Simulation summary

| Crystal | Space group | System | Method | Strain normal to the (0001) plane [%] |
|---|---|---|---|---|
| La2NP | R-3m | +1% biaxial strain in the (0001) plane | DFT-PBE | -0.765 |
| La5YO9 | P3m1 | +2.4% biaxial strain in the (0001) plane | DFT-PBE | -2.892 |
| ilmenite-type MnSnO₃ | #148 | -1.5% (0001) biaxial strain | DFT-PBE | 1.535 |
| beta-Ge₃N₄ | #176 | -1.5% (0001) biaxial strain | DFT-PBE | 0.756 |
| Cu₆GaBi | #187 | -0.5% (0001) biaxial strain | DFT-PBE | 0.600 |
| WSeTe | #186 | -2.25% (0001) biaxial strain | PBE+D3(BJ) | 0.947 |
| CdZnSSe | #160 | +0.5% (0001) biaxial strain | DFT-PBEsol | -0.365 |
| Cd₃S₂Se | #156 | +1.5% (0001) biaxial strain | DFT-PBE | -1.284 |
| Nb7Co6 | R-3m | +0.75% biaxial strain in the (0001) plane | DFT-PBE | -0.575 |
| ordered Na₀.₇₅Li₀.₂₅S | #164 | -2.4% (0001) biaxial strain | DFT (LDA) | 0.873 |
| Cd₂Mg₆S₅Se₃ | #156 | +1.5% (0001) biaxial strain | DFT-PBEsol | -1.384 |
| TiPt4Te6Se4 | P3m1 | -1.2% biaxial strain in the (0001) plane | rev-vdW-DF2 | 1.713 |
| InFe3O6 | R3 | +1.5% biaxial strain in the (0001) plane | DFT-PBEsol | -1.515 |
| ZrMoN2 | P-6m2 | +1% biaxial strain in the (0001) plane | DFT-PBEsol | -0.534 |
| ordered MoSe₁.₅Te₀.₅ | #156 | -0.75% (0001) biaxial strain | PBE+D3(BJ) | 0.317 |
| ordered Sc₀.₈In₀.₂N | #166 | +2% (0001) biaxial strain | DFT (LDA) | -1.054 |